DFT results

We ran HISS on the (100) surface of Ti5ZnGa2 (I4/mmm) (4.0 Å film) and found that its D(E) averaged from about 0.2 eV below to about 0.2 eV above EF is 0.674 states/eV per atom. We ran PBEsol on the (001) facet of MnSbTe (P21/c) (5.9 Å film) and found that its D(E) averaged from about 0.2 eV below to about 0.2 eV above EF is 0.524 states/eV per atom, its spin polarisation in the vicinity of the Fermi level is -1.28 % and its maximum site-projected spin moment is 2.918 μ_B. When CsCl-type VRu is calculated with rVV10, the D(E) averaged from about 0.2 eV below to about 0.2 eV above EF is 1.663 states/eV per atom and the mean magnitude of the group velocity on the Fermi surface is 3.024 10⁵ m/s. We ran PBEsol on the (0001) surface of Co (R-3m) (6.7 Å film) and found that its D(E) averaged from about 0.2 eV below to about 0.2 eV above EF is 1.170 states/eV per atom and its maximum site-projected spin moment is 1.882 μ_B. When the (10-10) facet of Hf2Si (dihafnium silicide) (P-62m) (18.8 Å film) is calculated with HSE06, the D(E) averaged from about 0.2 eV below to about 0.2 eV above EF is 0.437 states/eV per atom. We ran optB88-vdW on a (100) film of NbPt6Ni2 (about 11 Å thick (on the ordered crystal's own axes), with Au for the outermost Pt) and found that its D(E) averaged from about 0.2 eV below to about 0.2 eV above EF is 0.824 states/eV per atom. We ran HSE06 on the (10-10) facet of AuAg2In (P-3m1) (13.1 Å film) (remark: doubtful) and found that its D(E) averaged from about 0.2 eV below to about 0.2 eV above EF is 0.246 states/eV per atom. We ran r2SCAN on the (101) facet of Nb2Co2In (P4/mbm) (7.0 Å film) and found that its D(E) averaged from about 0.2 eV below to about 0.2 eV above EF is 0.902 states/eV per atom. We ran PBEsol on the (11-20) facet of Ti2NbMoC4 (R-3m) (7.7 Å film) and found that its D(E) averaged from about 0.2 eV below to about 0.2 eV above EF is 0.433 states/eV per atom. We ran HSE06 on the (11-20) surface of Sc4PtAu2Zn (R-3m) (7.0 Å film) and found that its D(E) averaged from about 0.2 eV below to about 0.2 eV above EF is 0.624 states/eV per atom. We ran r2SCAN on the (110) facet of HfZrMoIr (F-43m) (11.5 Å film) and found that its D(E) averaged from about 0.2 eV below to about 0.2 eV above EF is 0.893 states/eV per atom. When the (100) facet of Mg5Au3 (I4/mcm) (10.6 Å film) is calculated with PBEsol, the D(E) averaged from about 0.2 eV below to about 0.2 eV above EF is 0.378 states/eV per atom. We ran LDA on In3Cu2Co2Sb3 (P3m1) and found that its D(E) averaged from about 0.2 eV below to about 0.2 eV above EF is 0.493 states/eV per atom. When the (10-11) facet of Mg3Au2Ag2 (R-3m) (11.7 Å film) is calculated with TASK, the D(E) averaged from about 0.2 eV below to about 0.2 eV above EF is 0.304 states/eV per atom. We ran HSE06 on the (001) surface of PdAu3In2 (C2/m) (8.9 Å film) (remark: doubtful) and found that its D(E) averaged from about 0.2 eV below to about 0.2 eV above EF is 0.267 states/eV per atom. We ran rMS-RPBEl on 1T''-vanadium ditelluride and found that its D(E) averaged from about 0.2 eV below to about 0.2 eV above EF is 0.523 states/eV per atom, its spin polarisation in the vicinity of the Fermi level is 50.91 % and its maximum site-projected spin moment is 1.821 μ_B. We ran PBEsol on the (100) facet of VPt2Pd6 (Fmmm) (3.8 Å film) (remark: doubtful) and found that its D(E) averaged from about 0.2 eV below to about 0.2 eV above EF is 1.144 states/eV per atom. We ran PBEsol on the (10-10) facet of Sc6AgTe2 (P-62m) (20.2 Å film) and found that its D(E) averaged from about 0.2 eV below to about 0.2 eV above EF is 1.237 states/eV per atom. We ran HSE06 on GdScSi (I4/mmm) and found that its D(E) averaged from about 0.2 eV below to about 0.2 eV above EF is 0.289 states/eV per atom, its spin polarisation in the vicinity of the Fermi level is 54.48 % and its maximum site-projected spin moment is 7.400 μ_B. When a (10-10) film of Sr2CaAg6 (about 7 Å thick ({11-20} on the underlying hexagonal axes), with Au for the outermost Ag) is calculated with LDA, the D(E) averaged from about 0.2 eV below to about 0.2 eV above EF is 0.311 states/eV per atom. When the (101) surface of Ruddlesden-Popper Sr3Fe2O6 (I4/mmm) (7.5 Å film) is calculated with AM05 (remark: not the ground state), the D(E) averaged from about 0.2 eV below to about 0.2 eV above EF is 0.326 states/eV per atom, the spin polarisation in the vicinity of the Fermi level is -70.58 % and the maximum site-projected spin moment is 3.753 μ_B. We ran r2SCAN on NiCuAl4 (P-3m1) and found that its D(E) averaged from about 0.2 eV below to about 0.2 eV above EF is 0.329 states/eV per atom. When the (001) surface of Pd7Cu4In (P-1) (6.6 Å film) is calculated with r2SCAN (remark: doubtful), the D(E) averaged from about 0.2 eV below to about 0.2 eV above EF is 0.598 states/eV per atom. We ran HISS on Mg2Sc3Pd4 (P-3m1) and found that its D(E) averaged from about 0.2 eV below to about 0.2 eV above EF is 0.535 states/eV per atom.